Simulation summary

Task: estimate the r2SCAN+D3(BJ) result for trigonal TaFeTe$_2$ (space group P3m1).
Answer: lattice constant a 4.055 Å, lattice constant c 6.811 Å, density 8.425 g/cm³, mean distance to the nearest neighbour 2.542 Å and mean spacing of the layers 6.811 Å

Q: What does r²SCAN give for a neutral missing Zr atom (site 1 of 3) in orthorhombic Hf$_2$Zr$_4$CN$_5$ (space group Pmmm) (pure-element reservoirs, 48-atom supercell) (remark: doubtful)?
A: The defect formation energy is 3.98 eV.

Q: What does N12-SX give for a neutral missing S atom (site 4 of 4) in a sheet of ScPS$_4$ (36-atom supercell) (remark: doubtful)?
A: The electron affinity is 4.06 eV.

Task: estimate the HSE06+D3(BJ) result for a neutral Te vacancy (site 2 of 3) in InGa3Te3S (space group P3m1) (32-atom cell, from the pure elements) (remark: doubtful: it includes the strain energy of another functional's geometry).
Answer: defect formation energy 3.11 eV

Q: What does EAM (force field) give for monoclinic Pd$_3$PtNi$_6$ (space group Pm)?
A: The volume is 12.6 Å³ per atom.

Task: estimate the r²SCAN result for the (10-10) surface of Sc3RuPt2 (space group P-3m1) (7.9 Å film).
Answer: calculated band gap 0.00 eV

Q: What does r2SCAN+D3(BJ)-ATM give for a neutral O interstitial in SrCu2B2O6 (space group I4/mcm) (44-atom cell) (remark: not the ground state; doubtful: the moment doesn't fit the electron count, so bands are partly filled on this k-mesh)?
A: The net spin moment of the cell is 7.5 μB and the largest spin moment on one atom is 0.888 μB.

Q: What does HSE06 give for the (0 1 0) monoclinic Pb$_5$HgTe$_6$ surface (space group C2/m) (d$_{slab}$ = 6.8 Å)?
A: The calculated smallest direct gap is 0.330 eV.